Compound, System, Method, Remark, "Removal energy at the easiest site found, with any ligands taken from the surface [eV]"
In0.5Ga0.5As(110) + 4.1 Cl/nm² (adsorbed on the bare surface), "removal of one surface atom as AsCl3(g), 1.46 nm² cell", HSE06//r²SCAN+rVV10, "not checked against measurements; a rebuilt layer, which a real surface needn't reach; an upper bound; the alloy is an ordered stand-in", 2.95